[PBEsol0] BaAl2S2Se2 (Cccm), neutral Li interstitial, 42-atom cell: calculated widest gap near the Fermi level = 3.349 eV, calculated gap between filled and empty levels = 1.372 eV, net spin moment of the cell = 1 μB, largest spin moment on one atom = 0.033 μB
[MVS] LiAlSi2O6 (No. 21), S atom occupying an O lattice site (3-fold site), 1-in-18 replacement: calculated widest gap near the Fermi level = 5.530 eV, calculated gap between filled and empty levels = 5.530 eV
[MN15-L] RbTl3I4 (No. 65): calculated widest gap near the Fermi level = 2.410 eV, calculated gap between filled and empty levels = 2.410 eV
[HSEsol] Zn2SnSiP4 (I-4): calculated widest gap near the Fermi level = 1.872 eV, calculated gap between filled and empty levels = 1.872 eV
[HSE06] Ca3Cu2Zn2P4 (No. 164), neutral Ca on the Zn site, simulation box of 44 atoms: calculated widest gap near the Fermi level = 0.721 eV, calculated gap between filled and empty levels = 0.721 eV
[DD-r2SCANH] YScIn2N4 (No. 10): calculated widest gap near the Fermi level = 3.110 eV, calculated gap between filled and empty levels = 3.110 eV
[HSEsol] ordered AlTa0.5Nb0.5O4 (No. 5), neutral Ta on the Al site (site 2 of 2), simulation box of 24 atoms: calculated widest gap near the Fermi level = 2.867 eV, calculated gap between filled and empty levels = 0.751 eV, net spin moment of the cell = 2 μB, largest spin moment on one atom = 0.757 μB
[HSE06+SOC] Ga3AlBAs5 (No. 8), Si atom occupying a Ga lattice site (site 2 of 3), 1-in-15 replacement (remark: doubtful: the cells may be in different spin or electronic states, so their differences needn't come from the stated change): calculated widest gap near the Fermi level = 0.929 eV
[PBEsol] ZnTe (F-43m), Be substituting for Zn, 1 in 16: calculated widest gap near the Fermi level = 1.366 eV, calculated gap between filled and empty levels = 1.366 eV; vs experiment: undoped ZnTe (cubic, F-43m): band gap = 2.25 eV (300 K)
[B1WC] CaWO4 (C2/c): calculated widest gap near the Fermi level = 5.580 eV, calculated gap between filled and empty levels = 5.580 eV
[HSE06] SrHOBr (No. 186), N atom occupying an O lattice site, 1-in-8 replacement (remark: doubtful: the cells may be in different spin or electronic states, so their differences needn't come from the stated change): calculated widest gap near the Fermi level = 2.600 eV, calculated gap between filled and empty levels = 2.153 eV
[HSEsol] KP2BiSe6 (No. 4), neutral Se on the Bi site, simulation box of 40 atoms: calculated widest gap near the Fermi level = 1.284 eV, calculated gap between filled and empty levels = 0.973 eV, net spin moment of the cell = 1 μB, largest spin moment on one atom = 0.291 μB
[HISS] Ra2FeTaO6 (No. 225), neutral vacant Fe site, simulation box of 40 atoms (remark: not the ground state): calculated widest gap near the Fermi level = 2.455 eV, calculated gap between filled and empty levels = 0.000 eV, net spin moment of the cell = 18 μB, largest spin moment on one atom = 4.285 μB
[HSE06] Ba3RhC3N3 (No. 176), Al atom occupying a C lattice site, 1-in-12 replacement (remark: doubtful): calculated widest gap near the Fermi level = 0.788 eV, net spin moment of the cell = 1 μB
[HSE06+D3(BJ)] NbVI6 (No. 162), neutral H interstitial, simulation box of 24 atoms: calculated widest gap near the Fermi level = 0.848 eV, calculated gap between filled and empty levels = 0.848 eV, net spin moment of the cell = 7 μB, largest spin moment on one atom = 2.667 μB
[HSE06] Ti3Pt3GeSi2 (No. 44): calculated widest gap near the Fermi level = 1.669 eV, calculated gap between filled and empty levels = 1.669 eV